Calculated properties

formula; symmetry; method; mean atomic volume [Å³ per atom]
Zn6S4SeTe; P3m1, no. 156; Stillinger-Weber (force field); 22.0
Sr2Si3Al5; P-4m2, no. 115; GGA-PBEsol; 20.7